DFT results

Formula; Space group; System; Method; Remark; Result
Cu; Fm-3m; W-F pair (W on Cu's site and F on Cu's site), 108-site supercell; RPBE on rescaled r2SCAN geometries; "not checked against measurements; only an order of magnitude, with no vibrational entropy"; "equilibrium log₁₀[c_pair/(c1 c2)] in dilute solution at 100 °C (c1 and c2 for unpaired atoms, all concentrations per host atom) 2.1; equilibrium log₁₀[c_pair/(c1 c2)] in dilute solution at 400 °C (c1 and c2 for unpaired atoms, all concentrations per host atom) 1.1"
amorphous Ga2O3; -; "O atom (bonded to 3 Ga; 3.17 Å from the defect) at an O vacancy holding one H (charge +1; as H on metal; the missing O was bonded to 3 Ga; nearest metals Ga at 1.7 Å, Ga at 2.5 Å, Ga at 2.6 Å, Ga at 3.6 Å and Ga at 3.6 Å)"; LAK on r2SCAN geometries; "such values missed their lab check; a learned potential made the glass; includes a lasting rearrangement of the glass"; NQCC C_Q for ¹⁷O -5.57 MHz
reaction AlH(N(CH3)2)2* → AlH(N(CH3)2)* + N(CH3)2* on Al-terminated θ-CuAl2(001); -; -; optB88-vdW//rev-vdW-DF2; the same calculation in rev-vdW-DF2 missed its lab check; "Ea from the adsorbed reactant 0.50 eV; Ea,app (from the gas-phase reactant) -2.24 eV"
a 4-layer stack of WSe2 in AbA BaB AbA BaB stacking; -; sites lettered from the bottom, anions in capitals; optB86b-vdW; not checked against measurements; "a (constrained to the monolayer lattice constant aML) 3.297 angstrom; binding energy per pair of adjacent layers 25.40 meV/Å²; out-of-plane potential difference (top minus bottom, in vacuum) 0.0 mV; P_2D (out of plane, positive upward) 0.000 pC/m"
H3PO4-aided reaction of Si(NH2)(OH)2-NH2 (SiN cluster model) with liquid water to break the Si-N bond; -; 3 added explicit waters, c(etchant) = 1 mol/L, along the associative path; LC-ωPBE-D3(BJ)/SMD//B3LYP-D4; this method missed its lab check; "free energy of the pre-reaction complex with respect to the isolated reactants at 25 °C -15.2 kJ mol⁻¹; G_rel of the 1st TS (forming Si–O bond, 25 °C, zero at separated reactants) 1.3 kJ mol⁻¹; ΔG of the first intermediate (adduct) vs. separated reactants at 25 °C -14.5 kJ mol⁻¹; Gibbs energy ΔG of transition state 2 (transfer of hydrogen) relative to the infinitely separated reactants at 25 °C -11.9 kJ mol⁻¹; ΔG of the second intermediate vs. separated reactants (adduct, 25 °C) -18.5 kJ mol⁻¹; free energy of the third transition state (2 hydrogen transfers) relative to the isolated reactants at 25 °C -11.5 kJ mol⁻¹"
InGaZnO4 in the amorphous phase; -; "Zn atom (bonded to 4 O; 2.86 Å from the defect) at an O vacancy holding one H (charge +1; as H on metal; the missing O was bonded to 1 In, 1 Ga and 2 Zn; nearest metals Zn at 2.1 Å, Ga at 2.1 Å, In at 2.1 Å, Zn at 2.3 Å and Zn at 3.3 Å)"; r2SCAN meta-GGA; "not checked against measurements; a learned potential made the glass; without the cell's charged background, about 0.2 eV higher per unit of positive charge; with the core hole its sign may differ"; "initial-state Zn 1s binding energy relative to the average for zinc in the defect-free film -0.26 eV; Zn 1s binding energy shift without final-state effects, relative to the same atom in the absence of the defect 0.06 eV"
polar orthorhombic (Pca21) HfO2 with Ca on 3.12% of the cation sites and compensating vacancies on 1.56% of the O sites; -; (001) film, εxx = εyy = -3%, single SQS cell (Hf31CaO63); r2SCAN+rVV10; -; "mean Born dynamical charge of Ca 2.58 e; mean Born dynamical charge of Hf 5.18 e; mean Born dynamical charge of O -2.59 e"
amorphous In-Ga-Zn oxide (In:Ga:Zn = 5:1:6); -; "O atom (bonded to 2 In and 2 Zn; 3.03 Å from the defect) at an O vacancy holding one H (charge -1; as H on metal; the missing O was bonded to 2 In and 2 Zn; nearest metals Zn at 1.8 Å, In at 2.0 Å, Zn at 2.3 Å, In at 2.7 Å and In at 3.7 Å)"; HSE06 on r2SCAN geometries; "such values missed their lab check; a learned potential made the glass; it may ionize in a larger cell; metals trap two of the electrons, and in HSE06 such forms are almost never as stable as charge +1"; NQCC C_Q for ¹⁷O -2.20 MHz
single Al-for-Si substitution 0.6 Å under the mixed Co–Si termination of CoSi(100); -; -; RPBE on rescaled rev-vdW-DF2 geometries; the same calculation in rev-vdW-DF2 missed its lab check on pure metals; segregation energy E_seg with respect to the same type of site at a depth of 4.4 Å (negative if this site is favoured) 0.04 eV
amorphous In-Ga-Zn oxide (In:Ga:Zn = 1:1:2); -; "O atom (bonded to 1 In, 1 Ga and 1 Zn; to 1 In, 1 Ga and 2 Zn without the defect; 3.69 Å from the defect) at interstitial H (charge -1; as a hydroxyl; nearest metals In at 2.5 Å, In at 2.6 Å, Zn at 2.6 Å, Zn at 2.8 Å and In at 2.9 Å)"; r2SCAN meta-GGA; "such values missed their lab check; a learned potential made the glass; metals trap two of the electrons, and in HSE06 such forms are almost never as stable as charge +1"; "NQCC C_Q for ¹⁷O 4.56 MHz; electric field gradient asymmetry parameter 0.24"
clean (100) face of TiN versus amorphous Si3N4 carrying 4.3 NH2 and 4.3 NH groups per square nanometer; -; "initial uptake of RuO4 after the inhibitor N,N-dimethylaniline (100 Pa; a full layer wherever it stays), under 10 Pa of precursor"; transition-state theory on rev-vdW-DF2//r2SCAN+rVV10 (no better than guessing on published processes); "this method missed its lab check on sticking probabilities; first steps on ideal surfaces, not a film's selectivity; one patch of a glass that a learned potential made; the slab has a lower form; this approach missed its lab check on selectivity"; "decimal log of the ratio of uptake rates on TiN(100) and on Si3N4 at 150 °C 9.5; decimal log of the ratio of uptake rates on TiN(100) and on Si3N4 at 250 °C 9.0"
rutile GeO2; P42/mnm; N on O's site next to a vacancy of O, charge +2, spin 1/2, about C2v symmetry, nucleus: O with 3 Ge at 1.87 to 1.90 Å, 5.15 Å from the atom with the most spin, mean of 4 alike; HSE06 hybrid DFT; -; "¹⁷O A_iso -0.54 MHz; axial component of the ¹⁷O hyperfine tensor, (A∥ − A_iso)/2 -0.38 MHz; ¹⁷O quadrupole coupling constant 8.03 MHz; asymmetry parameter η 0.11; net unpaired spin inside the atomic Voronoi polyhedron 0.002 electrons; integrated p spin density inside the atomic PAW sphere 0.001 electrons"